DFT results

Compound, Case, Functional, "Modal KE fraction (nearby Ga, 5th highest value of 5)", Inclination to the c axis of the motion of the magnesium atom in the defect [degrees]
GaN, "complex of a Mg-for-Ga substitution and an In-for-Ga substitution, charge -1, Cs symmetry, local vibrational mode: the 2nd highest of 3, in a phonon gap", r2SCAN, 0.02, 89